Simulation summary

compound, symmetry, system, theory, remark, result
monoclinic HfO2, P21/c, "interstitial O next to interstitial O, charge -1, spin 1/2, about C1 symmetry, nucleus: Hf with 7 O at 2.05 to 2.25 Å, 3.02 Å from the atom with the most spin", r2SCAN on HSE06 geometries, this charge is never the stable one, net spin within the atom's Voronoi cell -0.009 electrons
quartz (silicon(IV) oxide), #154, "complex formed by a C atom occupying a Si lattice site and an Al atom occupying a Si lattice site, charge +1, spin 1, about C1 symmetry, nucleus: Si with 4 O at 1.60 to 1.66 Å, 1.66 Å from the atom with the most spin", HSE06, -, net spin within the atom's Voronoi cell -0.004 electrons; net s-electron spin within the atom's projector augmented-wave sphere -0.004 electrons; PAW-sphere p spin population of the atom -0.009 electrons; d-orbital spin population in the atom's PAW sphere 0.002 electrons
hafnium zirconate, #7, "complex formed by interstitial H and a F atom occupying an O lattice site, polar orthorhombic phase, Hf and Zr in alternate (001) planes, charge -1, spin 1/2, on the O site with 1 Hf and 2 Zr at a mean 2.11 Å, about C1 symmetry, nucleus: Hf with 7 O at 2.04 to 2.25 Å, 3.45 Å from the atom with the most spin", HSE06, this charge is never the stable one, net spin within the atom's Voronoi cell 0.005 electrons; d-orbital spin population in the atom's PAW sphere 0.005 electrons
diamond cubic Si, Fd-3m, "interstitial Tc, charge -1, spin 1, about Td symmetry, nucleus: Si with 4 Si at 2.35 to 2.38 Å and 1 Tc at 2.72 Å, 2.72 Å from the atom with the most spin, mean of 6 alike", DD-PBE0 on HSE06 geometries, sensitive to the k-mesh, net spin within the atom's Voronoi cell 0.011 electrons
4H-carborundum, -, "interstitial Fe, 4H polytype, charge -1, spin 1/2, about C1 symmetry, nucleus: Si with 4 C at 1.78 to 1.90 Å, 3.8 Å from the atom with the most spin", r2SCAN on HSE06 geometries, -, net spin within the atom's Voronoi cell 0.003 electrons
β-Si3N4, P63/m, "Au on Si's site, charge 0, spin 1/2, about C1 symmetry, nucleus: Au with 4 N at 1.95 to 2.14 Å, part of the defect, 2.14 Å from the atom with the most spin", r2SCAN on HSE06 geometries, the ground state is unsure, net spin within the atom's Voronoi cell 0.283 electrons
monoclinic zirconium(IV) oxide, #14, "F atom occupying an O lattice site, charge 0, spin 1/2, on the O site with 3 Zr at a mean 2.09 Å, about C1 symmetry, nucleus: Zr with 6 O at 2.09 to 2.29 Å and 1 F at 2.22 Å, with the most spin", HSE06, -, net spin within the atom's Voronoi cell 0.336 electrons; net s-electron spin within the atom's projector augmented-wave sphere 0.027 electrons; d-orbital spin population in the atom's PAW sphere 0.251 electrons; f-orbital spin population in the atom's PAW sphere 0.001 electrons
indium gallium zinc oxide, #10, "Se atom occupying an O lattice site, Ga and Zn ordered in rows, charge +3, spin 1/2, on the O site with 1 Ga and 3 In at a mean 2.15 Å, about C1 symmetry, nucleus: Ga with 4 O at 1.81 to 1.93 Å and 1 Se at 2.63 Å, 2.63 Å from the atom with the most spin", HSE06, this charge is never the stable one, net spin within the atom's Voronoi cell 0.015 electrons; net s-electron spin within the atom's projector augmented-wave sphere -0.001 electrons; d-orbital spin population in the atom's PAW sphere 0.005 electrons
sinoite (disilicon dinitride oxide), -, "missing Si atom, charge +1, spin 1/2, about C1 symmetry, nucleus: Si with 1 O at 1.64 Å and 3 N at 1.70 to 1.72 Å, 1.64 Å from the atom with the most spin", DD-PBE0 on HSE06 geometries, the state is in doubt, net spin within the atom's Voronoi cell -0.016 electrons